Task: estimate the r2SCAN+rVV10, averaged at 300 K result for TlSbS$_2$ [R$\bar{3}$m].
Answer: ⟨m$_h$*⟩ 0.21 mₑ